DFT results

Zr4O5N2 (I4cm) | r2SCAN | average LO phonon energy 80 meV
PrNiGa2 (Cmmm) | r2SCAN | Tc for a Coulomb pseudopotential of 0.10 with 4f moments neglected 3.5 K | Tc for a Coulomb pseudopotential of 0.16 with 4f moments neglected 1.6 K